Computed values

δ-Ni₃Ta / r2SCAN meta-GGA / √⟨u_a²⟩ of Ta at 298 K 0.059 Å / RMS atomic displacement (Ta, b axis, 298 K) 0.058 Å / rms displacement of Ta along c at 298 K 0.058 Å / √⟨u_a²⟩ of Ni at 298 K 0.067 Å / RMS atomic displacement (Ni, b axis, 298 K) 0.065 Å / rms displacement of Ni along c at 298 K 0.066 Å
LaAlIrO₆ (lanthanum aluminum iridium oxide) (P3̄1c) / r2SCAN meta-GGA / rms displacement of La along c at 298 K 0.067 Å / root-mean-square displacement of lanthanum perpendicular to the c axis at 298 K 0.093 Å / rms displacement of Al along c at 298 K 0.080 Å / root-mean-square displacement of aluminum perpendicular to the c axis at 298 K 0.068 Å / rms displacement of Ir along c at 298 K 0.069 Å / root-mean-square displacement of iridium perpendicular to the c axis at 298 K 0.058 Å
MnScAlS₄ (manganese scandium aluminum sulfide) (Imma) / r2SCAN meta-GGA / √⟨u_a²⟩ of Al at 298 K 0.086 Å / RMS atomic displacement (Al, b axis, 298 K) 0.084 Å / rms displacement of Al along c at 298 K 0.085 Å / √⟨u_a²⟩ of S at 298 K 0.089 Å / RMS atomic displacement (S, b axis, 298 K) 0.088 Å / rms displacement of S along c at 298 K 0.089 Å
LiBrO4·3H2O (P63mc) / r2SCAN+rVV10 / rms displacement of O along c at 298 K 0.163 Å / root-mean-square displacement of oxygen perpendicular to the c axis at 298 K 0.135 Å
intermetallic Pt₂Sn₃ (P6₃/mmc) / r2SCAN meta-GGA / rms displacement of Pt along c at 298 K 0.078 Å / root-mean-square displacement of platinum perpendicular to the c axis at 298 K 0.097 Å / rms displacement of Sn along c at 298 K 0.087 Å / root-mean-square displacement of tin perpendicular to the c axis at 298 K 0.088 Å
MgGaF₅ (magnesium gallium fluoride) (P2₁2₁2₁) / r2SCAN meta-GGA / √⟨u_a²⟩ of Mg at 298 K 0.087 Å / RMS atomic displacement (Mg, b axis, 298 K) 0.083 Å / rms displacement of Mg along c at 298 K 0.087 Å / √⟨u_a²⟩ of Ga at 298 K 0.078 Å / RMS atomic displacement (Ga, b axis, 298 K) 0.075 Å / rms displacement of Ga along c at 298 K 0.081 Å
LiAlB₁₄ (lithium aluminum boride) (Imma) / r2SCAN meta-GGA / √⟨u_a²⟩ of B at 298 K 0.056 Å / RMS atomic displacement (B, b axis, 298 K) 0.058 Å / rms displacement of B along c at 298 K 0.057 Å
CuFeSe2 (P-42m) / r2SCAN meta-GGA / rms displacement of Cu along c at 298 K 0.126 Å / root-mean-square displacement of copper perpendicular to the c axis at 298 K 0.125 Å / rms displacement of Fe along c at 298 K 0.116 Å / root-mean-square displacement of iron perpendicular to the c axis at 298 K 0.101 Å / rms displacement of Se along c at 298 K 0.109 Å / root-mean-square displacement of selenium perpendicular to the c axis at 298 K 0.106 Å
AsCuHfSi (P4/nmm) / r2SCAN meta-GGA / rms displacement of As along c at 298 K 0.075 Å / root-mean-square displacement of arsenic perpendicular to the c axis at 298 K 0.063 Å
TmTaO4 (P2/c) / r2SCAN meta-GGA / √⟨u_a²⟩ of Tm at 298 K 0.060 Å / RMS atomic displacement (Tm, b axis, 298 K) 0.064 Å / rms displacement of Tm along c at 298 K 0.061 Å / √⟨u_a²⟩ of Ta at 298 K 0.055 Å / RMS atomic displacement (Ta, b axis, 298 K) 0.058 Å / rms displacement of Ta along c at 298 K 0.052 Å
C₆H₆CuN₂O₄ (C2/c) / r2SCAN+rVV10 / √⟨u_a²⟩ of Cu at 298 K 0.107 Å / RMS atomic displacement (Cu, b axis, 298 K) 0.108 Å / rms displacement of Cu along c at 298 K 0.119 Å / √⟨u_a²⟩ of C at 298 K 0.122 Å / RMS atomic displacement (C, b axis, 298 K) 0.117 Å / rms displacement of C along c at 298 K 0.158 Å
Cs₂Cu₃TiF₁₂ (cesium copper titanium fluoride) (P2₁/c) / r2SCAN meta-GGA / √⟨u_a²⟩ of Ti at 298 K 0.095 Å / RMS atomic displacement (Ti, b axis, 298 K) 0.116 Å / rms displacement of Ti along c at 298 K 0.110 Å / √⟨u_a²⟩ of F at 298 K 0.156 Å / RMS atomic displacement (F, b axis, 298 K) 0.149 Å / rms displacement of F along c at 298 K 0.146 Å
lanthanum disulfide (LaS₂) (Pnma) / r2SCAN meta-GGA / √⟨u_a²⟩ of La at 298 K 0.080 Å / RMS atomic displacement (La, b axis, 298 K) 0.085 Å / rms displacement of La along c at 298 K 0.083 Å / √⟨u_a²⟩ of S at 298 K 0.091 Å / RMS atomic displacement (S, b axis, 298 K) 0.088 Å / rms displacement of S along c at 298 K 0.095 Å
Sr₂FeRhO₆ (strontium iron rhodium oxide) (R3̄) / r2SCAN+U / rms displacement of Sr along c at 298 K 0.086 Å / root-mean-square displacement of strontium perpendicular to the c axis at 298 K 0.085 Å / rms displacement of Fe along c at 298 K 0.063 Å / root-mean-square displacement of iron perpendicular to the c axis at 298 K 0.064 Å / rms displacement of Rh along c at 298 K 0.053 Å / root-mean-square displacement of rhodium perpendicular to the c axis at 298 K 0.053 Å
barium aluminum tantalate (Ba₂AlTaO₆) (R3̄m) / r2SCAN meta-GGA / rms displacement of Ba along c at 298 K 0.085 Å / root-mean-square displacement of barium perpendicular to the c axis at 298 K 0.075 Å / rms displacement of Al along c at 298 K 0.061 Å / root-mean-square displacement of aluminum perpendicular to the c axis at 298 K 0.068 Å / rms displacement of Ta along c at 298 K 0.053 Å / root-mean-square displacement of tantalum perpendicular to the c axis at 298 K 0.058 Å
thallium manganese chloride (TlMnCl₃) (Pnma) / r2SCAN+U+rVV10 / √⟨u_a²⟩ of Tl at 298 K 0.179 Å / RMS atomic displacement (Tl, b axis, 298 K) 0.150 Å / rms displacement of Tl along c at 298 K 0.161 Å / √⟨u_a²⟩ of Mn at 298 K 0.139 Å / RMS atomic displacement (Mn, b axis, 298 K) 0.113 Å / rms displacement of Mn along c at 298 K 0.134 Å
AlCOSc (R3̄m) / r2SCAN meta-GGA / rms displacement of O along c at 298 K 0.060 Å / root-mean-square displacement of oxygen perpendicular to the c axis at 298 K 0.077 Å
In2CrF5 (P-1) / r2SCAN+U+rVV10 / √⟨u_a²⟩ of F at 298 K 0.137 Å / RMS atomic displacement (F, b axis, 298 K) 0.130 Å / rms displacement of F along c at 298 K 0.147 Å
rubidium calcium carbonate fluoride (RbCa(CO₃)F) (P6̄2m) / r2SCAN meta-GGA / rms displacement of O along c at 298 K 0.210 Å / root-mean-square displacement of oxygen perpendicular to the c axis at 298 K 0.109 Å / rms displacement of F along c at 298 K 0.090 Å / root-mean-square displacement of fluorine perpendicular to the c axis at 298 K 0.214 Å
La₂ThS₅ (lanthanum thorium sulfide) (Pnma) / r2SCAN meta-GGA / √⟨u_a²⟩ of La at 298 K 0.088 Å / RMS atomic displacement (La, b axis, 298 K) 0.084 Å / rms displacement of La along c at 298 K 0.086 Å / √⟨u_a²⟩ of Th at 298 K 0.081 Å / RMS atomic displacement (Th, b axis, 298 K) 0.070 Å / rms displacement of Th along c at 298 K 0.077 Å
NaMnSi2O6 (C2/c) / r2SCAN+U / √⟨u_a²⟩ of Si at 298 K 0.059 Å / RMS atomic displacement (Si, b axis, 298 K) 0.064 Å / rms displacement of Si along c at 298 K 0.060 Å / √⟨u_a²⟩ of O at 298 K 0.077 Å / RMS atomic displacement (O, b axis, 298 K) 0.082 Å / rms displacement of O along c at 298 K 0.081 Å
CN₄Ti₅ (R3̄m) / r2SCAN meta-GGA / rms displacement of Ti along c at 298 K 0.055 Å / root-mean-square displacement of titanium perpendicular to the c axis at 298 K 0.056 Å / rms displacement of C along c at 298 K 0.056 Å / root-mean-square displacement of carbon perpendicular to the c axis at 298 K 0.055 Å / rms displacement of N along c at 298 K 0.057 Å / root-mean-square displacement of nitrogen perpendicular to the c axis at 298 K 0.057 Å
SrAg₂RhF₈ (strontium silver rhodium fluoride) (P2/m) / r2SCAN meta-GGA / √⟨u_a²⟩ of Ag at 298 K 0.151 Å / RMS atomic displacement (Ag, b axis, 298 K) 0.098 Å / rms displacement of Ag along c at 298 K 0.103 Å / √⟨u_a²⟩ of Sr at 298 K 0.133 Å / RMS atomic displacement (Sr, b axis, 298 K) 0.093 Å / rms displacement of Sr along c at 298 K 0.117 Å
double half-Heusler InNi₂SbTi₂ / r2SCAN meta-GGA / rms displacement of Ti along c at 298 K 0.069 Å / root-mean-square displacement of titanium perpendicular to the c axis at 298 K 0.069 Å / rms displacement of Ni along c at 298 K 0.068 Å / root-mean-square displacement of nickel perpendicular to the c axis at 298 K 0.068 Å / rms displacement of In along c at 298 K 0.069 Å / root-mean-square displacement of indium perpendicular to the c axis at 298 K 0.069 Å